r2SCAN+rVV10 run on Br₁₂La₇Ru [R3̄] finished: n-type DOS effective mass = 10 m₀, CB effective density of states at 300 K = 8.2e+20 cm⁻³, CB1–CB2 separation within the CBM spin channel = 0.00 eV, effective mass of holes = 9.7 m₀, density-of-states mass m_d* for holes = 8.2 m₀, effective valence band density of states (300 K) = 5.9e+20 cm⁻³
r²SCAN run on La₂MgO₁₂Ra₂Ti₃ [R3̄m] finished: n-type DOS effective mass = 3.8 m₀, CB effective density of states at 300 K = 1.9e+20 cm⁻³, E_CB2 − E_CB1 = 0.00 eV, effective mass of holes = 2.1 m₀, density-of-states mass m_d* for holes = 3.3 m₀, effective valence band density of states (300 K) = 1.5e+20 cm⁻³
r2SCAN+U run on Mg₆O₈VZn [P4/mmm] finished: n-type DOS effective mass = 0.37 m₀, CB effective density of states at 300 K = 5.7e+18 cm⁻³, CB1–CB2 separation within the CBM spin channel = 2.06 eV, effective mass of holes = 5.6 m₀, density-of-states mass m_d* for holes = 6.8 m₀, effective valence band density of states (300 K) = 4.5e+20 cm⁻³
r2SCAN+rVV10 run on As₂Rb₈Se [Immm] finished: n-type DOS effective mass = 0.21 m₀, CB effective density of states at 300 K = 2.3e+18 cm⁻³, E_CB2 − E_CB1 = 1.17 eV, effective mass of holes = 2.6 m₀, density-of-states mass m_d* for holes = 3.2 m₀, effective valence band density of states (300 K) = 1.4e+20 cm⁻³
r2SCAN+rVV10 run on Ag₂GeK₂Se₄ [Fddd] finished: n-type DOS effective mass = 0.23 m₀, CB effective density of states at 300 K = 2.8e+18 cm⁻³, E_CB2 − E_CB1 = 0.80 eV, effective mass of holes = 0.97 m₀, density-of-states mass m_d* for holes = 2.0 m₀, effective valence band density of states (300 K) = 7.3e+19 cm⁻³
r²SCAN run on GaS₉SbTb₄ [Aea2] finished: n-type DOS effective mass = 3.1 m₀, CB effective density of states at 300 K = 1.4e+20 cm⁻³, E_CB2 − E_CB1 = 0.00 eV, effective mass of holes = 2.7 m₀, density-of-states mass m_d* for holes = 4.9 m₀, effective valence band density of states (300 K) = 2.8e+20 cm⁻³
r²SCAN run on Ga4O3(BO3)2 [C2/m] finished: n-type DOS effective mass = 0.44 m₀, CB effective density of states at 300 K = 7.2e+18 cm⁻³, E_CB2 − E_CB1 = 2.14 eV, effective mass of holes = 8.4 m₀, density-of-states mass m_d* for holes = 8.0 m₀, effective valence band density of states (300 K) = 5.6e+20 cm⁻³
r²SCAN run on Ag₂ErLuO₄ [P3̄m1] finished: n-type DOS effective mass = 0.61 m₀, CB effective density of states at 300 K = 1.2e+19 cm⁻³, E_CB2 − E_CB1 = 1.18 eV, effective mass of holes = 2.4 m₀, density-of-states mass m_d* for holes = 8.9 m₀, effective valence band density of states (300 K) = 6.7e+20 cm⁻³
r²SCAN run on CLuNa₂O₇P [P2₁/m] finished: n-type DOS effective mass = 0.58 m₀, CB effective density of states at 300 K = 1.1e+19 cm⁻³, E_CB2 − E_CB1 = 1.15 eV, effective mass of holes = 17 m₀, density-of-states mass m_d* for holes = 16 m₀, effective valence band density of states (300 K) = 1.6e+21 cm⁻³
r2SCAN+rVV10 run on C₁₀H₁₄Cl₂N₂O₂Pd [P1̄] finished: n-type DOS effective mass = 10 m₀, CB effective density of states at 300 K = 8.4e+20 cm⁻³, E_CB2 − E_CB1 = 1.12 eV, effective mass of holes = 23 m₀, density-of-states mass m_d* for holes = 12 m₀, effective valence band density of states (300 K) = 1.1e+21 cm⁻³
r²SCAN run on Fe₂ORaS₂ [Pmmn] finished: n-type DOS effective mass = 8.1 m₀, CB effective density of states at 300 K = 5.8e+20 cm⁻³, CB1–CB2 separation within the CBM spin channel = 0.00 eV, effective mass of holes = 12 m₀, density-of-states mass m_d* for holes = 15 m₀, effective valence band density of states (300 K) = 1.4e+21 cm⁻³
r²SCAN run on BaCa₂O₄Zn [Cmcm] finished: n-type DOS effective mass = 0.81 m₀, CB effective density of states at 300 K = 1.8e+19 cm⁻³, E_CB2 − E_CB1 = 0.20 eV, effective mass of holes = 3.1 m₀, density-of-states mass m_d* for holes = 4.8 m₀, effective valence band density of states (300 K) = 2.7e+20 cm⁻³